Simulation summary

Crystal  System  Method  Distance between the lutetium and carbon atoms [angstrom]
gaseous LuMe⁺  doublet, cation of: methyllutetium  ωB97X-D3(BJ)  2.171